Calculated properties

r²SCAN+rVV10 predicts that an isolated Cu adatom on W(110) whose top layer contains Zr at a fraction of 1/4 (remark: the added element's arrangement is assumed) has a minimum adatom–W distance in the ground-state adsorption geometry of 2.56 Å, a perpendicular height over the clean surface's highest atom, in the most favorable site of 1.56 Å, an atoms-in-molecules (AIM) charge at the lowest-energy site of -0.35 e and an adatom spin moment magnitude (Hirshfeld) at the preferred adsorption site of 0.00 μ_B.